First-principles data

| Crystal | Space group | Case | Functional | Remark | Isotropic ¹¹B hyperfine coupling a [MHz] | Axial ¹¹B hyperfine coupling b (A∥ = a + 2b) [MHz] |
|---|---|---|---|---|---|---|
| BN | F-43m | Be on B's site next to C on N's site, charge -1, spin 1/2, about C3v symmetry, nucleus: B with 4 N at 1.55 to 1.57 Å, 3.83 Å from the atom with the most spin, mean of 3 alike | r2SCAN on HSE06 geometries | in a test radical the isotropic part was over 25% off the all-electron value | 3.62 | 1.06 |